| Compound | Symmetry | Case | Theory | Result | observed |
|---|---|---|---|---|---|
| HfAu2 | I4/mmm, #139 | - | PBEsol | crystallographic density Dx 17.73 g/cc; mean distance to the closest neighbouring atom 2.869 Å; unit-cell edge length a 3.518 Å; length of lattice vector c 8.664 Å; average Hf-site bond length (10 nearest neighbors) 2.881 Å | a = 3.527, c = 8.663 Å (MoSi2 type) |
| InGaSb2 | P3m1, #156 | -3% [0001] uniaxial strain | PBEsol | unit-cell edge length a 4.485 Å; length of lattice vector c 7.134 Å; crystallographic density Dx 5.721 g/cc; mean distance to the closest neighbouring atom 2.679 Å; shortest Sb–neighbor distance in the first coordination shell 2.626 Å; longest Sb–neighbour distance in the first coordination sphere 2.784 Å | - |
| Li4Fe3NiO8 | R-3m, #166 | - | r2SCAN | calculated Eg sampled on the k-grid (possibly larger than the full-zone gap, set to 0 when less than 0.1 eV) 0.00 eV | - |
| W2Cu | Fm-3m, #225 | - | PBEsol | average volume per atom 15.9 Å3/atom | - |